Computed values

Compound, Space group, Method, Result
tetragonal NiZnGa, P4_2/mmc, r²SCAN, elastic constant C11 223 GPa; elastic constant C12 26.6 GPa; elastic constant C13 83.3 GPa; elastic constant C33 259 GPa; elastic constant C44 57.0 GPa; elastic constant C66 27.1 GPa
cubic Cr2Rh, Fd-3m, r²SCAN, elastic constant C11 415 GPa; elastic constant C12 199 GPa; elastic constant C44 146 GPa
Er3Co2Ge4, C2/m, r²SCAN, elastic constant C11 163 GPa; elastic constant C12 89.4 GPa; elastic constant C13 43.1 GPa; elastic constant C22 194 GPa; elastic constant C23 43.8 GPa; elastic constant C33 221 GPa
Ca2Cu4GaSi3, P4mm, r²SCAN, elastic constant C11 173 GPa; elastic constant C12 35.1 GPa; elastic constant C13 69.2 GPa; elastic constant C33 160 GPa; elastic constant C44 53.0 GPa; elastic constant C66 39.5 GPa